Computed values

CuTiO3 in P-1, neutral Ti-on-Cu antisite, 30-atom cell | PBEsol+U | calculated occupied-unoccupied gap: 0.051 eV
orthorhombic Cs2As3 in Fmmm, neutral arsenic interstitial, 30-atom simulation cell | LDA | calculated occupied-unoccupied gap: 0.000 eV
cubic BiSnCu in F-43m | HSE06 | calculated occupied-unoccupied gap: 0.000 eV
chalcopyrite CuBSe2, iodine substitutional on selenium, site fraction 1/16 | HSE06 | calculated occupied-unoccupied gap: 0.998 eV | net spin magnetization integrated over the cell: 1 μB | largest on-site spin moment: 0.226 μB
triclinic GaIn3PAs3 in P1, neutral indium antisite on the phosphorus site, 32-atom simulation cell | HSE06 | calculated occupied-unoccupied gap: 0.058 eV
trigonal CdPb2SeTe2 in P-3m1, arsenic substitutional on tellurium, site fraction 1/8 | optB88-vdW (remark: doubtful: the moment doesn't fit the electron count, so bands are partly filled on this k-mesh) | calculated occupied-unoccupied gap: 0.000 eV
orthorhombic GeSi5 in Pmn21, gallium substitutional on germanium, site fraction 1/4 | LDA | calculated occupied-unoccupied gap: 0.000 eV
rhombohedral VY3O6 in R-3, chlorine substitutional on oxygen (site 2 of 2), site fraction 1/24 | B1WC | calculated occupied-unoccupied gap: 1.003 eV | net spin magnetization integrated over the cell: 9 μB | largest on-site spin moment: 2.543 μB
monoclinic In3SbTe6 in P21/m | rev-vdW-DF2 | calculated occupied-unoccupied gap: 0.000 eV
monoclinic AsOF in P21/c, phosphorus substitutional on oxygen, dopant: P, 12.5% | DD-r2SCANH | calculated occupied-unoccupied gap: 3.999 eV | net spin magnetization integrated over the cell: 1 μB | largest on-site spin moment: 0.395 μB
Sn3Ge2Si2 in P1, neutral Ge vacancy (site 2 of 4), 28-atom cell | HSE06 | calculated occupied-unoccupied gap: 0.000 eV
monoclinic ZnHg2STe2 in Cm, selenium substitutional on tellurium (site 2 of 4), site fraction 1/12 | HSE06 | calculated occupied-unoccupied gap: 0.150 eV